Calculated properties

isolated Al adatom at an Ge-alloyed A-type step edge on Al(111) (Ge in alternate edge sites) / DFT-PBEsol (remark: the same calculation in r2SCAN+rVV10 missed its lab check on metal adatoms; the adatom is metastable, as it's lower once it enters or rearranges the surface; the added element's arrangement is assumed) / E_ads at the step foot (vs. free atom, negative = bound): -3.526 eV
a single Ru adatom at a B step (with a triangular microfacet) of Cu(111) / r2SCAN+rVV10 (remark: this method missed its lab check on metal adatoms; the adatom is metastable, as it's lower once it enters or rearranges the surface) / E_ads at the step foot (vs. free atom, negative = bound): -4.461 eV
single Ni adatom at an A step (with a square microfacet) of Co(0001) / RPBE (remark: the same calculation in r2SCAN+rVV10 missed its lab check on metal adatoms) / E_ads at the step foot (vs. free atom, negative = bound): -4.038 eV
isolated Ir adatom at an Ag-alloyed A-type step edge on Ir(111) (Ag in alternate edge sites) / r2SCAN+rVV10 (remark: this method missed its lab check on metal adatoms; the adatom is metastable, as it's lower once it enters or rearranges the surface; the added element's arrangement is assumed) / E_ads at the step foot (vs. free atom, negative = bound): -6.751 eV
a single Mo adatom at a close-packed step, with Zn in every second site of its edge, of Mo(110) / r2SCAN+rVV10 (remark: this method missed its lab check on metal adatoms; the adatom is metastable, as it's lower once it enters or rearranges the surface; the slab's magnetism may be an artefact; the added element's arrangement is assumed) / E_ads at the step foot (vs. free atom, negative = bound): -5.383 eV
Rh/Rh(111), single adatom at a B-type step with alternating Rh and Sn edge atoms / RPBE (remark: the same calculation in r2SCAN+rVV10 missed its lab check on metal adatoms; the adatom is metastable, as it's lower once it enters or rearranges the surface; the added element's arrangement is assumed) / E_ads at the step foot (vs. free atom, negative = bound): -4.353 eV
a single Ni adatom at an A step (with a square microfacet) of Ru(0001) / RPBE (remark: the same calculation in r2SCAN+rVV10 missed its lab check on metal adatoms) / E_ads at the step foot (vs. free atom, negative = bound): -4.361 eV
single Ir adatom at a densely packed step edge of Ta(110) / r2SCAN+rVV10 (remark: this method missed its lab check on metal adatoms; the program warned about an electronic state; the slab's magnetism may be an artefact) / E_ads at the step foot (vs. free atom, negative = bound): -8.968 eV
single Ag adatom at a B-type step on Ag(111) / RPBE (remark: the same calculation in r2SCAN+rVV10 missed its lab check on metal adatoms) / E_ads at the step foot (vs. free atom, negative = bound): -1.894 eV
single Mo adatom at a densely packed step edge of W(110) / r2SCAN+rVV10 (remark: this method missed its lab check on metal adatoms; the slab's magnetism may be an artefact) / E_ads at the step foot (vs. free atom, negative = bound): -5.792 eV